DFT results

ZrScTi2Ni8Al4 (I4/mmm) was studied in DFT-r2SCAN, where its near-Fermi-level density of states (DOS, window half-width ≈ 0.4 eV) equals 0.670 states/eV per atom and its excess enthalpy over a mechanical mixture of P4/mmm ScTiNi4Al2 and P4/mmm ZrTiNi4Al2 equals -1.298 meV atom⁻¹.
A neutral Ba interstitial in BaSrAg2P2 (P-3m1) (24-atom cell) was studied in LAK, where its calculated maximum gap around the Fermi energy equals 0.340 eV and its calculated gap between the highest occupied and lowest unoccupied levels equals 0.000 eV.
Substitutional Ag on the Zn site (Ag_Zn) in Lu2ZnO4 (C2/m) (substituted fraction x = 1/4) was studied in DFT-r2SCAN, where its total magnetization of the cell equals 1 Bohr magnetons and its maximum local spin moment equals 0.299 Bohr magnetons.
Within r2SCAN+SOC, a neutral Al vacancy (next to 6 Al, 6 Pt and 1 Rh) in RhPt3Al4 (R3) (32-atom cell) is found to have a near-Fermi-level density of states (DOS, window half-width ≈ 0.4 eV) of 0.408 states/eV per atom.
Within DFT-PBEsol, substitutional Ti on the In site (Ti_In) (site 2 of 2) in monoclinic indium orthovanadate (C2/m) (substituted fraction x = 1/4) is found to have a total magnetization of the cell of 1 Bohr magnetons and a maximum local spin moment of 0.277 Bohr magnetons.
Within DFT-PBEsol, CdHg3S2Te2 (R3m) is found to have a calculated bandgap of 0.00 eV.
Substitutional Cd on the Al site (Cd_Al) in johachidolite (CaAlB3O7) (substituted fraction x = 1/4) was studied in DFT-r2SCAN, where its total magnetization of the cell equals 1 Bohr magnetons and its maximum local spin moment equals 0.203 Bohr magnetons.
S substituting for O in SrHOBr (C2/m) (1 in 8) was studied in SevenNet-0 (machine-learned potential), where its substitutional energy equals 2.90 eV.
Nb3C2 (P4/mbm) was studied in DFT-r2SCAN, where its formation energy equals -0.29 eV per atom.
Within DFT-HSE06, a neutral N vacancy (next to 1 Al, 2 B and 1 In) in InAlB2N4 (Pmm2) (32-atom cell) is found to have a calculated maximum gap around the Fermi energy of 1.949 eV and a calculated gap between the highest occupied and lowest unoccupied levels of 0.000 eV.
Within DFT (LDA), substitutional Pb on the Ga site (Pb_Ga) in WCr4Ga (F-43m) (substituted fraction x = 1/4) is found to have a near-Fermi-level density of states (DOS, window half-width ≈ 0.4 eV) of 0.848 states/eV per atom.
BaSrCa4P2Sb2 (I4mm) was studied in LAK (remark: doubtful), where its hole effective mass (harmonic mean over directions) equals 1.369 m_0.